β-Si3N4(0001) slab capped with 6.0 NH2/nm² and 6.0 NH/nm², etch step (*N)2SiF2 + HF(g) + iPrOH(g) → (*N)SiF3 + *NH + CH3(CH(CH3)(OH))(g) (HF breaking the Si-N back bond, with iPrOH as the proton's relay; once the site has reacted with 1 HF; the site also has a dative bond to *NH2), 1.50 nm² surface cell
functional: HSE06-D3(BJ)//r²SCAN+rVV10
remark: r2SCAN+rVV10 missed its lab check on barriers; a lower adsorbed state, with the proton already passed, may exist; a lower path may exist
activation barrier (from the adsorbed state): 1.40 eV